{"compound": "antipolar orthorhombic (Pbca) Hf0.5Zr0.5O2 with La on 12.5% of the cation sites, Si on 6.25% of the cation sites and compensating vacancies on 3.12% of the O sites", "system": "stress-free, one quasi-random Hf13Zr13La4Si2O62 cell", "method": "LDA", "remark": "not checked against measurements", "calculated band gap (counting any defect levels) [eV]": 3.73}
{"compound": "Al3Nb", "space_group": "I4/mmm", "system": "interstitial Al, D022 structure", "method": "r2SCAN", "remark": "not checked against measurements", "effective defect formation energy in the stoichiometric compound at 300 °C [eV]": 3.76}